Computed values

Within r2SCAN+U, β-MnO2 in P42/mnm is found to have a net magnetization after relaxing the spin orientations of 0.00 T and a net moment per magnetic atom from an unconstrained noncollinear calculation of 0.00 μB.
Within DFT-r2SCAN, rhombohedral InMnNaS3 in R3m is found to have a net magnetization after relaxing the spin orientations of 0.00 T and a net moment per magnetic atom from an unconstrained noncollinear calculation of 0.00 μB.